Calculated properties

We ran r²SCAN on CmVO4 in I41/amd and found that its E_above_hull is 0.0 meV/atom, its cohesion energy is 6.47 eV/atom, its crystallographic density Dx is 7.03 g/cm^3, its M_tot is 0.00 μB per formula unit and its formation energy with SOC is -3.159 eV/atom.
When Ca2O6WY in No. 12 is calculated with r2SCAN+U, the n(Y 4d) per atom summed over filled states is 1.3, the DOS-weighted average of E − E_VBM over occupied Y 4d states is -4.67 eV, the n(W 5d) per atom summed over filled states is 3.2, the DOS-weighted average of E − E_VBM over occupied W 5d states is -5.26 eV, the n(O 2p) per atom summed over filled states is 5.1 and the DOS-weighted average of E − E_VBM over occupied O 2p states is -4.09 eV.
When BiCMgSc2 in No. 123 is calculated with r²SCAN, the mean atomic volume is 18.6 Å^3/atom.
When Ga4Ni3RuY2 in No. 115 is calculated with r²SCAN, the CIELAB lightness L* is 80, the CIE 1976 a* coordinate is -1, the CIELAB b* is 8 and the CIELAB chroma C* is 8.
We ran r²SCAN on AlCa3Sn2 in No. 62 and found that its mean Bader effective charge QB of Ca is 1.35 e, its mean Bader effective charge QB of Al is 0.26 e and its mean Bader effective charge QB of Sn is -2.15 e.
We ran r2SCAN+rVV10 on Cd2Cl9MgRb3 in No. 164 and found that its Mg–Cl nearest-neighbor distance is 2.48 Å, its Cd–Cl nearest-neighbor distance is 2.59 Å and its Rb–Cl nearest-neighbor distance is 3.60 Å.
When F6InNi in No. 2 is calculated with r2SCAN+U shifted to the HSE06 gap, the static refractive index n(0) is 1.64, the electronic dielectric constant is 2.70, the real refractive index (589 nm) is 1.69, the birefringence in the long-wavelength limit is 0.155, the birefringence value (Δn) at λ = 589 nm is 0.183 and the Abbe's number is 16.
We ran r2SCAN+rVV10 on Bi8Ca3Pd4 in No. 55 and found that its mean Bader effective charge QB of Ca is 1.39 e, its mean Bader effective charge QB of Pd is -0.73 e and its mean Bader effective charge QB of Bi is -0.16 e.
We ran r²SCAN on antiperovskite AlCSm3 and found that its EFG Vzz (Al) is 0.00 ×10²¹ V/m² and its EFG Vzz (C) is 0.00 ×10²¹ V/m².
We ran r2SCAN+rVV10 on CuClF10 in P21/c and found that its elastic tensor component C11 is 34.1 GPa, its elastic tensor component C12 is 10.3 GPa, its elastic tensor component C13 is 6.3 GPa, its elastic tensor component C22 is 45.6 GPa, its elastic tensor component C23 is 8.3 GPa and its elastic tensor component C33 is 23.2 GPa.
When Al16Mg6Pd7 in No. 225 is calculated with r²SCAN, the mean atomic volume is 16.4 Å^3/atom.
When Hf6TiIn in P4/mmm is calculated with r²SCAN, the Fermi-level density of states g(EF) in the presence of SOC is 1.19 per eV per atom.
We ran r²SCAN on Ag3Ga3Mg in No. 148 and found that its ε2 at 0.5 eV excluding the intraband (Drude) term is 54, its ε2 at 0.75 eV excluding the intraband (Drude) term is 19, its ε2 at 1 eV excluding the intraband (Drude) term is 17, its ε2 at 1.25 eV excluding the intraband (Drude) term is 17, its ε2 at 1.5 eV excluding the intraband (Drude) term is 22 and its ε2 at 2 eV excluding the intraband (Drude) term is 31.
When Ag8F6S in No. 148 is calculated with r²SCAN, the compression modulus is 72 GPa.
When K2NpO6Y2 in No. 12 is calculated with r²SCAN, the absolute local spin moment on Np including SOC is 2.44 μ_B.
We ran r²SCAN on AlC2GeMn4 in No. 187 and found that its CIELAB lightness L* is 78, its CIE 1976 a* coordinate is 1, its CIELAB b* is 6 and its CIELAB chroma C* is 6.